Calculated properties

r²SCAN run on Ta₄Mo₃ (C2/m, monoclinic) finished: average Bader volume of Ta = 16.3 Å3, average Bader volume of Mo = 17.6 Å3
r2SCAN+U run on Sr2ErMoO6 (P21/c) finished: average electron effective mass = 1.00 mₑ